TaReO6 [R3], (11-20) surface by r2SCAN+rVV10 → γ_surf 1.15 J/m2